DFT results

Compound & Symmetry & Case & Method & Calculated minimum vertical band gap [eV] \\
\hline
ZrMo2O8 & Pmn21 & -1.6% (001) biaxial strain & B1WC & 4.671 \\
ordered Mg0.75Hg0.25S & P-43m & - & r²SCAN+D4 & 2.426 \\
Sr2HfSe4 & Pbam & - & HSE06 & 1.866 \\
rhombohedral Sb2Te3 & R-3m & -1.6% strain applied along the [1-100] axis & r²SCAN0+SOC & 0.508 \\
Zn3S2Se & Pmn21 & - & HSE06 & 2.758 \\
ordered InSe0.25S0.75 & Cm & - & r²SCAN50 & 3.695 \\
InAsO4 & Cmcm & - & AM05 & 1.715 \\
MgZnSe2 & R3m & +3% biaxial strain in the (0001) plane & HSE06 & 2.380 \\